Calculated properties

LiNdSn2 [#63] by DFT (r2SCAN) => ρ_calc 6.63 g/cm^3, energy relative to competing phases 28 meV atom⁻¹, density of states at the Fermi level 0.28 per eV per atom
BaTiS3 [#194] by r²SCAN+rVV10 => ρ_calc 4.13 g/cm^3, energy relative to competing phases 18 meV atom⁻¹, cohesive energy of the solid 5.24 eV atom⁻¹
MnCoGe2 [#31] by DFT (PBE) => ρ_calc 7.63 g/cm^3, energy relative to competing phases 67 meV atom⁻¹, cohesive energy of the solid 4.19 eV atom⁻¹, density of states at the Fermi level 0.51 per eV per atom
Hf3Ni2Ru2Si4 [#44] by DFT (r2SCAN) => ρ_calc 9.94 g/cm^3, energy relative to competing phases 61 meV atom⁻¹, cohesive energy of the solid 6.27 eV atom⁻¹, density of states at the Fermi level 0.43 per eV per atom
MnFeO3 [R3] by r²SCAN+U => ρ_calc 5.23 g/cm^3; vs measured: MnFeO3 (bixbyite, Ia-3): density = 4.945 g/cm³
Ba3BiN [Pm-3m] by DFT (PBE) => ρ_calc 6.12 g/cm^3, cohesive energy of the solid 3.47 eV atom⁻¹, density of states at the Fermi level 0.05 per eV per atom
Sr2MnOsO6 [I4/m] by r²SCAN+rVV10 => ρ_calc 7.16 g/cm^3, energy relative to competing phases -14 meV atom⁻¹, cohesive energy of the solid 5.70 eV atom⁻¹, density of states at the Fermi level 0.10 per eV per atom
LiInO2 [#141] by DFT (r2SCAN) => ρ_calc 5.86 g/cm^3, energy relative to competing phases -44 meV atom⁻¹, cohesive energy of the solid 4.36 eV atom⁻¹
RhPS [#198] by r²SCAN+rVV10 => ρ_calc 6.11 g/cm^3, energy relative to competing phases 16 meV atom⁻¹, cohesive energy of the solid 5.02 eV atom⁻¹; vs measured: RhPS (pyrite type): density = 6.14 g/cm³ (298 K, X-ray density)
RbRuBrF5 [P21/m] by DFT (r2SCAN) => ρ_calc 3.81 g/cm^3, energy relative to competing phases 23 meV atom⁻¹, cohesive energy of the solid 3.70 eV atom⁻¹
Ti3GaB2 [Pmm2] by DFT (r2SCAN) => ρ_calc 5.31 g/cm^3, cohesive energy of the solid 5.62 eV atom⁻¹, density of states at the Fermi level 0.37 per eV per atom
Co5Zn [#164] by DFT (r2SCAN) => ρ_calc 8.83 g/cm^3, cohesive energy of the solid 4.16 eV atom⁻¹, density of states at the Fermi level 0.91 per eV per atom